First-principles data

LiMnSiO4 [Cmcm]; r2SCAN+U; density 3.75 g/cm³; energy above competing phases 40 meV/atom
Ta<sub>3</sub>W<sub>2</sub>Ni<sub>2</sub>Os [P4mm, #99]; DFT-PBE; density 16.49 g/cm³; energy above competing phases 39 meV/atom; cohesive energy 7.63 eV/atom; states at Fermi level 0.45 per eV per atom
Ba<sub>2</sub>MnTcO<sub>6</sub> [R-3m, #166]; r2SCAN+U; density 6.53 g/cm³; energy above competing phases 2 meV/atom
NiBO3 [R-3]; r2SCAN+rVV10; density 4.79 g/cm³; energy above competing phases 28 meV/atom; cohesive energy 5.78 eV/atom
UCoSi<sub>2</sub> [Cmcm, #63]; DFT (r2SCAN); density 9.14 g/cm³; energy above competing phases -32 meV/atom; cohesive energy 5.46 eV/atom; states at Fermi level 0.60 per eV per atom
CaPtSi [P2<sub>1</sub>/c, #14]; DFT (r2SCAN); density 7.33 g/cm³; energy above competing phases 23 meV/atom; cohesive energy 5.19 eV/atom; states at Fermi level 0.21 per eV per atom
CsReN2S [Pbcm]; DFT (r2SCAN); density 4.85 g/cm³; cohesive energy 4.65 eV/atom
WOs<sub>2</sub>Be [Fm-3m, #225]; DFT (r2SCAN); density 17.66 g/cm³; cohesive energy 7.10 eV/atom; states at Fermi level 0.117 per eV per atom
K<sub>3</sub>NaAlH<sub>6</sub> [P-3m1, #164]; DFT (r2SCAN); density 1.33 g/cm³; energy above competing phases 49 meV/atom; cohesive energy 2.20 eV/atom
NdTaO<sub>4</sub> [Cmc2<sub>1</sub>, #36]; r2SCAN+rVV10; density 8.17 g/cm³; energy above competing phases 45 meV/atom
monoclinic Na<sub>3</sub>AlF<sub>6</sub>; r2SCAN+rVV10; density 3.10 g/cm³; energy above competing phases -35 meV/atom; cohesive energy 4.68 eV/atom; vs experiment: density = 3 g/cm³ (cryolite, specific gravity)
CuNi<sub>4</sub>O<sub>8</sub> [R-3m, #166]; DFT (r2SCAN); density 5.34 g/cm³; energy above competing phases 25 meV/atom; cohesive energy 4.41 eV/atom; states at Fermi level 0.27 per eV per atom
K<sub>2</sub>Pd<sub>3</sub>F<sub>12</sub> [P-1, #2]; DFT (r2SCAN); density 4.28 g/cm³; cohesive energy 3.30 eV/atom
LiCdRe3N6 [R3]; DFT (r2SCAN); density 10.42 g/cm³; energy above competing phases -80 meV/atom; cohesive energy 5.18 eV/atom
LiTbCu<sub>2</sub>P<sub>2</sub> [P-3m1, #164]; DFT (r2SCAN); density 6.55 g/cm³; energy above competing phases -38 meV/atom; states at Fermi level 0.06 per eV per atom
KY5Ag4O10 [R-3m]; DFT (r2SCAN); density 5.44 g/cm³; energy above competing phases 2 meV/atom
Li<sub>5</sub>ScS<sub>4</sub> [P222<sub>1</sub>, #17], spin-unpolarized; DFT (r2SCAN); density 1.87 g/cm³; cohesive energy 3.99 eV/atom
SrFe2F6 [C2/c]; r2SCAN+U; density 3.91 g/cm³
Be<sub>2</sub>Al<sub>2</sub>O<sub>5</sub> [C2/m, #12]; DFT-PBE; density 3.46 g/cm³; cohesive energy 6.16 eV/atom
NbI3 [Pmmn], no spin; r2SCAN+D4; density 5.42 g/cm³; states at Fermi level 1.017 per eV per atom
spinel MgIn<sub>2</sub>Se<sub>4</sub>; r2SCAN+rVV10; density 5.26 g/cm³; energy above competing phases 10 meV/atom; cohesive energy 3.47 eV/atom
Zr<sub>2</sub>Ni<sub>7</sub> [C2/m, #12]; DFT (r2SCAN); density 8.67 g/cm³; energy above competing phases -7 meV/atom; cohesive energy 5.29 eV/atom; states at Fermi level 0.79 per eV per atom
CuNbBr<sub>6</sub> [P1, #1]; r2SCAN+D4; density 4.52 g/cm³
CuPd<sub>2</sub>F<sub>6</sub> [P4<sub>2</sub>/mnm, #136]; DFT (r2SCAN); density 5.45 g/cm³; energy above competing phases 39 meV/atom; cohesive energy 3.44 eV/atom